DFT results

## monoclinic KTb(CO$_3$)$_2$ [C2/c, no. 15]
r2SCAN meta-GGA results
energy separation between the two highest valence bands: 0.36 eV

## LaPd2In5 [Immm]
r2SCAN meta-GGA results
interband ε$_2$ at 0.5 eV: 41
interband ε$_2$ at 0.75 eV: 37
interband ε$_2$ at 1 eV: 40
interband ε$_2$ at 1.25 eV: 33
interband ε$_2$ at 1.5 eV: 32
interband ε$_2$ at 2 eV: 25

## tetragonal Zr$_2$Ti$_5$NbCo$_2$ [P4/mbm, no. 127]
r2SCAN meta-GGA results
ħω_p: 3.00 eV
RMS Fermi velocity: 2.31 ×10⁵ m/s
ρλ: 14.4 ×10⁻¹⁶ Ω m²
min. plasma freq.: 1.83 eV
largest principal plasma frequency: 4.50 eV
resistivity scaling figure of merit ρλ for the best axis: 7.33 ×10⁻¹⁶ Ω m²

## orthorhombic Tl$_5$Nb$_2$S$_4$Br$_9$ [Immm, no. 71]
r²SCAN+rVV10 shifted to the HSE06 gap results
static index of refraction (electronic only): 2.34
electronic contribution to the dielectric constant: 5.47
refractive index at 589 nm: 2.47
long-wavelength Δn: 0.125
birefringence at a wavelength of 589 nm: 0.173
optical absorption edge at 1 μm⁻¹ (direct transitions only): 3.09 eV

## monoclinic Sr$_2$Ag [C2/m, no. 12]
r2SCAN meta-GGA results
⟨V$_{Bader}$⟩(Sr): 36.2 Å3
⟨V$_{Bader}$⟩(Ag): 49.5 Å3

## monoclinic Tl$_3$Bi$_2$NpSe$_6$ [C2/m, no. 12]
r²SCAN+rVV10 results
number of electrons in occupied 6d states per Np atom: 1.9
number of electrons in occupied 5f states per Np atom: 4.2
barycentre of the filled part of the Np 5f band referenced to the valence band edge E$_v$: -0.44 eV
number of electrons in occupied 4p states per Se atom: 4.5
barycentre of the filled part of the Se 4p band referenced to the valence band edge E$_v$: -2.75 eV

## tetragonal LaPd$_2$SnAs [P4/nmm, no. 129]
r2SCAN meta-GGA results
average Bader charge of La: 1.63 e
average Bader charge of Pd: -0.68 e
average Bader charge of Sn: 0.11 e
average Bader charge of As: -0.40 e

## trigonal MgAg$_2$ZnIn [P3m1, no. 156]
r2SCAN meta-GGA results
volume per atom: 20 Å^3/atom